Simulation summary

When V_LuV_Si in orthorhombic LuSi (Cmcm, #63) is calculated with r2SCAN + transition-state theory with r2SCAN vibrations (remark: this method missed its lab check on diffusion in compounds; a lower path may exist), the base-10 logarithm of the a-axis defect diffusivity in cm²/s at 300 °C is -17.6.
When substitutional Pd on the Si sublattice paired with a single Si vacancy in orthorhombic PdSi (Pnma, #62) is calculated with PBEsol + transition-state theory with r2SCAN vibrations (remark: the same calculation in r2SCAN missed its lab check on diffusion in compounds), the lg D of the migrating defect in the [010] direction (b axis), D in cm² s⁻¹, 300 °C is -7.9.
We ran r2SCAN + transition-state theory with r2SCAN vibrations on the Hf adatom on Al-terminated D022 Al3Hf(101) (ideal cut, lowest-energy termination) (remark: this method missed its lab check on pure metals' adatoms; its lowest form is Hf on Al's site plus Al adatom; a lower path may exist; may include the magnetism of the slab's underside; uses lower magnetic states in which it wasn't relaxed) and found that its lg D_defect (D in cm²/s, 300 °C, ⊥ [010]) is -15.0, its log10 surface mass diffusivity δD [cm³/s], stoichiometric crystal, across [010], 100 °C is -48.1, its log10 surface mass diffusivity δD [cm³/s], stoichiometric crystal, across [010], 300 °C is -34.8 and its log10 surface mass diffusivity δD [cm³/s], stoichiometric crystal, across [010], 400 °C is -31.1.
When the silicon monovacancy on the mixed silicon–tantalum termination of CuAl2-type Ta2Si(110) (ideal cut, lowest-energy termination) is calculated with RPBE + transition-state theory with r2SCAN vibrations (remark: the same calculation in r2SCAN missed its lab check on pure metals' adatoms; its lowest form is Ta vacancy plus Ta on Si's site; this ideal face wouldn't be stable in equilibrium), the log₁₀(D∥ / cm² s⁻¹) of the defect at 300 °C, parallel to [001] is -9.4, the log10 of the surface mass-transport diffusivity δD (cm³/s) at 100 °C along [001], stoichiometric crystal is -38.5, the log10 of the surface mass-transport diffusivity δD (cm³/s) at 300 °C along [001], stoichiometric crystal is -28.5 and the log10 of the surface mass-transport diffusivity δD (cm³/s) at 400 °C along [001], stoichiometric crystal is -25.7.
When V_ZrV_Al in hexagonal Zr4Al3 (P6/mmm, #191) is calculated with RPBE + transition-state theory with r2SCAN vibrations (remark: the same calculation in r2SCAN missed its lab check on diffusion in compounds; a lower path may exist), the log₁₀ of the defect's own diffusivity parallel to c (cm²/s, not multiplied by defect concentration) at 300 °C is -20.3.
When the Si vacancy on Rh-terminated Pnma Rh2Si(100) (ideal cut, lowest-energy termination) is calculated with r2SCAN + transition-state theory with r2SCAN vibrations (remark: this method missed its lab check on pure metals' adatoms), the log₁₀(D∥ / cm² s⁻¹) of the defect at 300 °C, parallel to [010] is -15.9, the log10 of the surface mass-transport diffusivity δD (cm³/s) at 100 °C along [010], stoichiometric crystal is -40.4, the log10 of the surface mass-transport diffusivity δD (cm³/s) at 300 °C along [010], stoichiometric crystal is -30.0 and the log10 of the surface mass-transport diffusivity δD (cm³/s) at 400 °C along [010], stoichiometric crystal is -27.1.
When a vacant hafnium site (Va_Hf) in orthorhombic HfSi2 (Cmcm, #63) is calculated with RPBE + transition-state theory with r2SCAN vibrations (remark: the same calculation in r2SCAN missed its lab check on diffusion in compounds; a lower path may exist), the log₁₀ of the defect's own diffusivity parallel to c (cm²/s, not multiplied by defect concentration) at 300 °C is -43.9.
When the homoepitaxial Al adatom on fcc Al(111) (ideal cut) is calculated with r2SCAN + transition-state theory with r2SCAN vibrations (remark: this method missed its lab check; the barrier is too low for transition-state theory), the base-10 logarithm of the defect diffusion coefficient (cm²/s) at 300 °C is -3.3, the log10 of the surface mass-transport diffusion coefficient δD in cm³/s at 100 °C is -23.6, the log10 of the surface mass-transport diffusion coefficient δD in cm³/s at 300 °C is -18.8 and the log10 of the surface mass-transport diffusion coefficient δD in cm³/s at 400 °C is -17.5.